| crystal | symmetry | functional | bulk modulus [GPa] |
|---|---|---|---|
| tetragonal terbium manganese silicide TbMn₄Si₂ | #136 | r2SCAN | 82 |
| tetragonal Fe₄CoB₂P | #140 | r2SCAN | 193 |
| HfTi4N4 | I4/m | r2SCAN | 246 |
| trigonal chromium titanium oxide CrTi₂O₆ | #162 | r2SCAN+U+rVV10 | 222 |
| hexagonal scandium tin nitride Sc₃SnN₂ | #194 | r2SCAN+rVV10 | 142 |
| tetragonal intermetallic V₈Tc | #139 | r2SCAN | 209 |
| chalcopyrite CuBSe2 | I-42d | r2SCAN | 97 |
| orthorhombic intermetallic Mo₃Ir₅ | #38 | r2SCAN | 348 |